Calculated properties

monoclinic Ca<sub>3</sub>Ag<sub>2</sub>Ge<sub>4</sub> (No. 12) was studied in DFT (r2SCAN) (remark: without LO-TO splitting), where its top zone-centre optical mode equals 226 cm⁻¹.
Within PET-OMat-S+D3(BJ) (machine-learned potential), a neutral V<sub>As</sub> center (next to 2 Ga and 2 In) in orthorhombic InGa<sub>2</sub>Al<sub>3</sub>As<sub>6</sub> (No. 25) (24-atom cell, from the pure elements) is found to have a formation energy of 2.24 eV.